First-principles data

crystal & symmetry & theory & result \\
\hline
intermetallic Sc$_2$NiZn & P4/mmm & r²SCAN & E$_f$ -0.44 eV/atom \\
intermetallic Sc$_2$AuZn$_2$ & I4mm & r²SCAN & DOS(E$_F$) 0.46 per eV per atom \\
Zr5CuIn4 & P4/mmm & r²SCAN & ε$_1$ at 633 nm 2.2; absorptive part ε$_2$ of the complex permittivity for 633 nm light 16 \\
intermetallic CoIr$_2$ & I4/mmm & r²SCAN & D(E$_F$) with spin-orbit interaction 0.96 per eV per atom; SOC-corrected cohesive energy 5.76 eV/atom \\